| Formula | Space group | System | Method | Calculated E_g^dir [eV] |
|---|---|---|---|---|
| HfSiO4 | Cmmm, no. 65 | cell parameters taken from TiSiO4 | GW (G0W0@PBE) | 3.827 |